Simulation summary

AlN, Gd_Al / HSE06 / distance from the Gd atom to its nearest neighbour, N (charge +1): 2.17 Å / displacement of the Gd atom from the lattice site (charge +1): 0.17 Å / distance from the Gd atom to its nearest neighbour, N (charge 0): 2.19 Å / displacement of the Gd atom from the lattice site (charge 0): 0.05 Å